First-principles data

According to r2SCAN+rVV10, Ni substituting for Co in Rh7Co (Fm-3m) (1 in 4) (remark: not the ground state) has a ΔE_sub of 0.02 eV.